Simulation summary

compound, system, method, remark, Q_Bader of O (ground state) [e], "QTAIM charge of O in the presence of the core hole, including the hole's charge [e]"
α-cristobalite SiO2 (101) with silanol number α_OH = 4.9 nm⁻² (single silanols), "surface O atom (bonded to Si, and to Hf of the adsorbate; 0.4 Å below the adsorbate-free surface's top heavy atom) beside the adsorbed product of the step Hf-O-H* + GaMe3 → Hf-O-GaMe2* + CH4 (earlier: HfCl4 binds at O-H and loses Cl as HCl, then H2O replaces the grafted group's Cl with OH, releasing HCl (three times)), surface concentration Γ = 0.61 nm⁻²", r2SCAN on r2SCAN+rVV10 geometries, the product may have lower forms, -1.45, -0.82